When Fm-3m Mg2Ge(110) on P213 RuSi(110) is calculated with r²SCAN+rVV10, the ideal work of separation is 2.54 J m-2, the shortest distance across the interface is 2.51 Å and the interface dipole potential step ΔV is -1.55 eV.
We ran r²SCAN+rVV10 on a film of Li(110) on CoSi$_{2}$(111) (fluorite type) (remark: this method failed its lab check) and found that its ideal work of separation is 2.56 J m-2, its min(W$_{sep}$, 2γ_metal) is 1.10 J m-2 and its wetting angle is 0 deg.